Formula, Case, Functional, Remark, Closest Co-N contact of the antisite atom [angstrom], Nearest-neighbor Co-Co separation around the Co antisite [angstrom], Closest Co-Si contact of the antisite atom [angstrom], Closest Co-Ti contact of the antisite atom [angstrom], "Bader atomic charge, Co antisite atom [e]", Co-antisite magnetic moment (Hirshfeld) [μB]
Co substituting for Si at the coincidence interface of B20 CoSi(001) with TiN(001), "most stable site, one antisite atom per 0.77 nm², matched at 4:9 surface cells, rotated by 0°, TiN strained by -2.4% and -2.4%", DFT (r2SCAN), "an idealized interface, with no sites tried inside the TiN; the host has moments that may be an artifact; the interface was relaxed in a higher electronic state", 2.00, 2.45, 2.62, 2.66, 0.01, 1.44